Calculated properties

[r²SCAN] hexagonal ReB2 [P63/mmc], at 1.5 GPa: volumetric strain = -0.422 %
[GGA-PBE] rhombohedral Co1 Ni2 O6 W1 [R3, no. 146], pressure: 6 GPa: volumetric strain = -3.477 %